DFT results

Task: estimate the r²SCAN result for a (101̄7)-oriented surface of Sn₃Si₂O(PO₄)₆ (R3̄) (remark: may be polar).
Answer: surface energy γ 1.42 J m-2

Task: estimate the r2SCAN+rVV10 result for a (190)-oriented surface of Zn₃SbTe₂ (Cmc2₁).
Answer: surface energy γ 0.36 J m-2